First-principles data

Q: What does optB88-vdW//rev-vdW-DF2 give for the reaction Ru(PhEt)(chd)* + O* → Ru(cyclo[CH2CHCHCHCHCH])(PhEt)* + OH* on Ru(0001) precovered with 7.5 O per nm² (1.59 nm² cell, PhEt: ethylbenzene, chd: 1,3-cyclohexadiene) (remark: the same calculation in rev-vdW-DF2 missed its lab check on clean surfaces' barriers)?
A: The activation barrier from the separately adsorbed reactants is 0.78 eV.

Task: estimate the RPBE//rev-vdW-DF2 result for the reaction Rh(CH3)(PF3)2* + H* → Rh(PF3)2* + CH4* on the Rh(211) surface (remark: the barrier may be far too high, as the path may not begin at the reactant's lowest pose).
Answer: activation barrier from the separately adsorbed reactants 0.90 eV

Q: What does RPBE//rev-vdW-DF2 give for protonation of adsorbed acac by H2O* to form Hacac* and OH* on Mo(110) (Hacac: acetylacetone (enol), acac: acetylacetonate)?
A: The activation barrier from the separately adsorbed reactants is 0.43 eV.

Q: What does rev-vdW-DF2 give for the conversion of adsorbed TaCl5 and adsorbed AlH2 into adsorbed TaCl4 and adsorbed AlH2Cl on Al-terminated Al3Ta(110) (remark: this method missed its lab check)?
A: The activation barrier from the separately adsorbed reactants is 0.09 eV.

Task: estimate the optB88-vdW//rev-vdW-DF2 result for H2O* + Br* → HBr* + OH* on the Si-terminated (10-11) surface of hexagonal MoSi2 (remark: the same calculation in rev-vdW-DF2 missed its lab check; the surface itself rearranges).
Answer: activation barrier from the separately adsorbed reactants 0.49 eV

Task: estimate the RPBE//rev-vdW-DF2 result for the reaction CHCHCHCHCCHC* + O* → CCHCHCHCCHC* + OH* on Ir(111).
Answer: activation barrier from the separately adsorbed reactants 1.51 eV

Task: estimate the RPBE//rev-vdW-DF2 result for the reaction Al(CH3)* + H* → Al* + CH4* on Ni(111).
Answer: activation barrier from the separately adsorbed reactants 2.00 eV

Q: What does r2SCAN+rVV10//rev-vdW-DF2 give for the surface reaction RhF2* + H* ⟶ RhF* + HF* on the Al/Rh-terminated RhAl(110) slab (remark: the same calculation in rev-vdW-DF2 missed its lab check; only an estimate, as no saddle converged; further bonds break past the saddle)?
A: The activation barrier from the separately adsorbed reactants is 1.65 eV.

Task: estimate the RPBE//rev-vdW-DF2 result for the conversion of adsorbed MoF6 and adsorbed SiI3 into adsorbed MoF5 and adsorbed SiFI3 on Si-terminated Mo3Si(110) (remark: further bonds break past the saddle).
Answer: activation barrier from the separately adsorbed reactants 1.95 eV

Q: What does r2SCAN+rVV10//rev-vdW-DF2 give for the reaction SiH4* + Cl* → SiH3* + HCl* on Si-terminated ZrSi2(021) (axes c < a < b) (remark: the same calculation in rev-vdW-DF2 missed its lab check; probably too high; only an estimate, as no saddle converged)?
A: The activation barrier from the separately adsorbed reactants is 1.44 eV.

Task: estimate the optB88-vdW//rev-vdW-DF2 result for the reaction CH2C(O)CH2O* + O* → CH2C(O)CHO* + OH* on Cu(111) (remark: the same calculation in rev-vdW-DF2 missed its lab check).
Answer: activation barrier from the separately adsorbed reactants 1.16 eV